Simulation summary

According to GGA-PBEsol, a La_Sc center in B2 Rh5 Sc2 Ti1 (space group #127) (1 of 8 replaced) has a density of states within about 0.4 eV of the Fermi level of 0.339 states/eV per atom.
According to r²SCAN, a V_Al (q = 0) center (5-fold site) in Al2 La1 Pd1 Pt1 (space group #129) (periodic cell with 30 atoms) has a density of states within about 0.4 eV of the Fermi level of 0.596 states/eV per atom.
At the GGA-PBEsol level, a V_N (q = 0) center in Hf2 N1 Zr1 (space group #52) (periodic cell with 32 atoms) shows a density of states within about 0.4 eV of the Fermi level of 0.669 states/eV per atom.
At the r²SCAN+D3(BJ)-ATM level, a V_Al (q = 0) center (site 3 of 4) in Al2 As1 In2 N3 (space group #6) (periodic cell with 32 atoms) (remark: doubtful) shows a density of states within about 0.4 eV of the Fermi level of 0.177 states/eV per atom.
At the r²SCAN level, a V_Ir (q = 0) center (next to 12 Ir) in Ir7 Nb1 (space group #225) (periodic cell with 32 atoms) shows a density of states within about 0.4 eV of the Fermi level of 0.722 states/eV per atom.
At the HSE level, Sn substituting for Sb in Ti6VSb2 (space group P-62m) (1 in 6) shows a density of states within about 0.4 eV of the Fermi level of 0.684 states/eV per atom.
At the GGA-PBEsol level, a Si_Ge center (4-fold site) in Ag1 Ga4 Ge3 Sr2 (space group #21) (1 of 9 replaced) shows a density of states within about 0.4 eV of the Fermi level of 0.307 states/eV per atom.
According to HSEsol, Sb substituting for Si in Hf5Si3 (space group P63/mcm) (1 in 12) has a density of states within about 0.4 eV of the Fermi level of 0.372 states/eV per atom.
According to GGA-PBEsol, a V_Zn (q = 0) center in Ni4 U1 Zn1 (space group #216) (periodic cell with 24 atoms) has a density of states within about 0.4 eV of the Fermi level of 1.344 states/eV per atom.
At the HSE level, Cu substituting for Mg (14-fold site) in Mg2Au4AgZn (space group P4/mmm) (1 in 8) shows a density of states within about 0.4 eV of the Fermi level of 0.250 states/eV per atom.
According to r²SCAN+SOC, a Sb_Se center (next to 1 Bi and 3 In) in Bi1 In2 Se4 (space group #74) (1 of 16 replaced) has a density of states within about 0.4 eV of the Fermi level of 0.258 states/eV per atom.
At the r²SCAN+rVV10 level, Ag4 Au5 Pt1 (space group #123) (remark: doubtful) shows a density of states within about 0.4 eV of the Fermi level of 0.348 states/eV per atom.
At the r²SCAN level, LaCu4AsP2 (space group P4/nmm) shows a density of states within about 0.4 eV of the Fermi level of 0.168 states/eV per atom.
At the r²SCAN level, Pt substituting for Sn in D019 Ti3Sn (space group P63/mmc) (16.7% Pt) (remark: doubtful: the average over energy may be far from the value at the Fermi level itself, and can even change the other way) shows a density of states within about 0.4 eV of the Fermi level of 1.107 states/eV per atom.
At the r²SCAN level, a S_Se center (site 2 of 2) in La4 Sb1 Se3 (space group #47) (1 of 12 replaced) shows a density of states within about 0.4 eV of the Fermi level of 0.569 states/eV per atom.
According to HSE, a Co_Fe center (next to 1 B, 4 Fe, 1 Nb and 4 Ta) in ordered Ta0.5Nb0.5FeB (space group #38) (1 of 10 replaced) has a density of states within about 0.4 eV of the Fermi level of 0.244 states/eV per atom, a spin polarisation near the Fermi level of -15.14 %, a net spin moment of the cell of 22.52 μB and a largest spin moment on one atom of 3.042 μB.
According to N12, Bi1 C3 Ti4 (space group #166) (remark: doubtful: the average over energy may be far from the value at the Fermi level itself, and can even change the other way) has a density of states within about 0.4 eV of the Fermi level of 0.567 states/eV per atom.
According to r²SCAN+D3(BJ), Sn substituting for Ga in Ti2GaC MAX phase (space group P63/mmc) (1 in 8) has a density of states within about 0.4 eV of the Fermi level of 0.334 states/eV per atom.
At the vdW-DF-cx level, Fe7 Hf2 (space group #12) shows a density of states within about 0.4 eV of the Fermi level of 0.962 states/eV per atom, a spin polarisation near the Fermi level of -22.16 % and a largest spin moment on one atom of 2.279 μB.
At the HSE level, a Pt_Ni center in η-carbide-type Ti4Ni2O (1 of 8 replaced) shows a density of states within about 0.4 eV of the Fermi level of 0.409 states/eV per atom, a spin polarisation near the Fermi level of -0.65 %, a net spin moment of the cell of 8.092 μB and a largest spin moment on one atom of 0.538 μB.
According to HSE, a Cu_Co center in Al1 Co2 Mn1 (space group #225) (doped with 12.5% copper) has a density of states within about 0.4 eV of the Fermi level of 0.413 states/eV per atom, a spin polarisation near the Fermi level of -41.44 %, a net spin moment of the cell of 25.61 μB and a largest spin moment on one atom of 3.855 μB.
At the GGA-PBEsol level, a V_Ga (q = 0) center (9-fold site) in Ag1 Ga2 La2 (space group #12) (periodic cell with 30 atoms) shows a density of states within about 0.4 eV of the Fermi level of 0.895 states/eV per atom.
According to LDA, hexagonal VB2 has a density of states within about 0.4 eV of the Fermi level of 0.381 states/eV per atom.
At the rev-vdW-DF2 level, Cd3PbS4 (space group Pm-3m) shows a density of states within about 0.4 eV of the Fermi level of 0.130 states/eV per atom, a highest zone-centre vibration of the computed cell of 224.0 cm⁻¹ and an energy of mixing from PbS and CdS in the Fm-3m structure of 49.48 meV/atom.